{"formula": "a-Al₂O₃ with a surface OH coverage of 7.2 per nm²", "case": "WF6 adsorbed on a full inhibitor layer of bis(dimethylamino)dimethylsilane (bound by SiMe2(NMe2)2 + H* → SiC4H12N* + C2H7N; 1.8 per nm²), 1.11 nm² supercell", "xc": "rev-vdW-DF2//r2SCAN+rVV10", "remark": "not checked against measurements; one patch of a glass that a learned potential made; the slab has a lower form", "molecular adsorption energy (negative if bound) [eV]": -0.30}
{"formula": "bare (100) face of TiN", "case": "MoO2Cl2 adsorbed on a full inhibitor layer of aniline (bound by aniline → C6H6N* + ½ H2; 4.5 per nm²), 1.78 nm² supercell", "xc": "r2SCAN+rVV10", "remark": "not checked against measurements; it binds more strongly between the inhibitors; its electronic state is in doubt", "molecular adsorption energy (negative if bound) [eV]": -0.41}
{"formula": "clean ruthenium (0001) surface", "case": "tetrakis(dimethylamido)hafnium adsorbed on a full inhibitor layer of ethanol (bound by EtOH → C2H5O* + ½ H2; 5.7 per nm²), 1.57 nm² supercell", "xc": "r2SCAN+rVV10", "remark": "not checked against measurements", "molecular adsorption energy (negative if bound) [eV]": -0.68}
{"formula": "α-cristobalite SiO₂(101) with a surface Si-H density of 4.9 nm⁻²", "case": "MoOCl4 adsorbed, 1.63 nm² supercell", "xc": "ωB97M-V//r2SCAN+rVV10", "remark": "not checked against measurements", "molecular adsorption energy (negative if bound) [eV]": -0.55}
{"formula": "clean copper (111) surface", "case": "(dimethylamino)dimethyl(octyl)silane adsorbed, 1.48 nm² supercell", "xc": "optB88-vdW//r2SCAN+rVV10", "remark": "not checked against measurements; crowded by its periodic images", "molecular adsorption energy (negative if bound) [eV]": -1.68}
{"formula": "bare Si₀.₅Ge₀.₅(100) slab whose surface dimers are buckled with p(2×2) periodicity", "case": "methylsilane adsorbed, 1.22 nm² supercell", "xc": "HSE06-D3(BJ)//r2SCAN+rVV10", "remark": "not checked against measurements; one random arrangement of the alloy", "molecular adsorption energy (negative if bound) [eV]": -0.74}
{"formula": "clean tungsten (110) surface", "case": "bis(ethylcyclopentadienyl)ruthenium adsorbed on a full inhibitor layer of butanal (bound by butanal → C4H7O* + ½ H2; 4.0 per nm²), less one molecule per cell,, 1.48 nm² supercell", "xc": "r2SCAN+rVV10", "remark": "not checked against measurements", "molecular adsorption energy (negative if bound) [eV]": -0.98}
{"formula": "clean molybdenum (110) surface", "case": "butanal adsorbed, 1.12 nm² supercell", "xc": "RPBE//r2SCAN+rVV10", "remark": "not checked against measurements", "molecular adsorption energy (negative if bound) [eV]": -1.01}
{"formula": "Ru(0001) surface covered by disordered RuO₂ with 3.8 OH/nm² (Ru native-oxide model)", "case": "MoF6 adsorbed, 1.57 nm² supercell", "xc": "rev-vdW-DF2//r2SCAN+rVV10", "remark": "not checked against measurements; a structure isn't fully relaxed; its electronic state is in doubt; one patch of a glass that a learned potential made; the reference surface relaxed to a lower form", "molecular adsorption energy (negative if bound) [eV]": -1.15}
{"formula": "amorphous HfO2 with 6.7 OH per nm²", "case": "tetrakis(dimethylamido)hafnium adsorbed on a full inhibitor layer of methanethiol (bound by MeSH + OH* → CH3S* + H2O; 3.3 per nm²), 1.19 nm² cell", "xc": "ωB97M-V//r2SCAN+rVV10", "remark": "not checked against measurements; one patch of a glass that a learned potential made", "molecular adsorption energy (negative if bound) [eV]": -1.31}
{"formula": "Cu₂O(100) with 5.6×10¹⁴ cm⁻² bridging OH (copper native oxide model)", "case": "bis(ethylcyclopentadienyl)ruthenium adsorbed on a full inhibitor layer of acetic acid (bound by AcOH + OH* → C2H3O2* + H2O; 5.6 per nm²), 1.43 nm² supercell", "xc": "HSE06-D3(BJ)//r2SCAN+rVV10", "remark": "not checked against measurements", "molecular adsorption energy (negative if bound) [eV]": -0.65}
{"formula": "a-Ta₂O₅ with a surface OH coverage of 4.7 per nm²", "case": "methoxo(methyl)bis(methylcyclopentadienyl)hafnium adsorbed, 1.27 nm² supercell", "xc": "HSE06-D3(BJ)//r2SCAN+rVV10", "remark": "not checked against measurements; one patch of a glass that a learned potential made; the adsorbed molecule has a nearly broken bond; the slab has a lower form", "molecular adsorption energy (negative if bound) [eV]": -2.12}
{"formula": "amorphous Si3N4 with 4.3 NH2 and 4.3 NH per nm²", "case": "(ethylcyclopentadienyl)(pyrrolyl)ruthenium adsorbed on a full inhibitor layer of acetylacetone (enol) (bound by Hacac + NH2* → C5H7O2* + NH3; 3.4 per nm²), 1.16 nm² cell", "xc": "ωB97M-V//r2SCAN+rVV10", "remark": "not checked against measurements; one patch of a glass that a learned potential made; the slab has a lower form", "molecular adsorption energy (negative if bound) [eV]": -0.83}
{"formula": "clean C54-TiSi₂(001) surface", "case": "tetrakis(dimethylamido)hafnium adsorbed on a full inhibitor layer of (dimethylamino)trimethylsilane (bound by SiMe3(NMe2) → SiC3H9* + C2H6N*; 1.3 per nm²), 1.57 nm² supercell", "xc": "optB88-vdW//r2SCAN+rVV10", "remark": "not checked against measurements; the slab has a lower form", "molecular adsorption energy (negative if bound) [eV]": -0.91}
{"formula": "amorphous Si₂N₂O slab bearing NH₂ (1.7 nm⁻²), OH (3.4 nm⁻²) and NH (3.4 nm⁻²)", "case": "SnCl4 adsorbed, 1.18 nm² supercell", "xc": "HSE06-D3(BJ)//r2SCAN+rVV10", "remark": "not checked against measurements; one patch of a glass that a learned potential made; the slab has a lower form", "molecular adsorption energy (negative if bound) [eV]": -1.36}
{"formula": "AlN(0001) with three NH₂ and one NH₃ per four surface Al atoms", "case": "tris(acetylacetonato)ruthenium adsorbed, 1.00 nm² supercell", "xc": "optB88-vdW//r2SCAN+rVV10", "remark": "not checked against measurements; crowded by its periodic images; the polar slab has an unscreened field", "molecular adsorption energy (negative if bound) [eV]": -1.12}
{"formula": "a-TiO₂ with a surface OH coverage of 4.1 per nm²", "case": "MoO2Cl2 adsorbed on a full inhibitor layer of (dimethylamino)trimethylsilane (bound by SiMe3(NMe2) + H* → SiC3H9* + C2H7N; 3.4 per nm²), less one molecule per cell,, 1.46 nm² supercell", "xc": "optB88-vdW//r2SCAN+rVV10", "remark": "not checked against measurements; one patch of a glass that a learned potential made", "molecular adsorption energy (negative if bound) [eV]": -0.84}
{"formula": "bare (110) face of NiAl", "case": "tetrakis(dimethylamido)hafnium adsorbed on a full inhibitor layer of aniline (bound by aniline → C6H6N* + ½ H2; 4.3 per nm²), less one molecule per cell,, 0.92 nm² supercell", "xc": "optB88-vdW//r2SCAN+rVV10", "remark": "not checked against measurements; crowded by its periodic images", "molecular adsorption energy (negative if bound) [eV]": -1.09}
{"formula": "NiSi(010) (bare, space group Pnma, shortest axis b)", "case": "tricarbonyl(trimethylenemethane)ruthenium adsorbed on a full inhibitor layer of aniline (bound by aniline → C6H6N* + H*; 2.7 per nm²), 1.13 nm² supercell", "xc": "r2SCAN+rVV10", "remark": "not checked against measurements; the slab has a lower form", "molecular adsorption energy (negative if bound) [eV]": -0.80}
{"formula": "hydroxylated m-ZrO₂(1̄11) with 4.5 bridging OH/nm²", "case": "H2O adsorbed on a full inhibitor layer of butylphosphonic acid (bound by BuPO3H2 + OH* → PC4H10O3* + H2O; 4.5 per nm²), 1.33 nm² supercell", "xc": "rev-vdW-DF2//r2SCAN+rVV10", "remark": "r2SCAN+rVV10 missed its lab check on layers' densities and losses; the reference surface relaxed to a lower form", "molecular adsorption energy (negative if bound) [eV]": -0.36}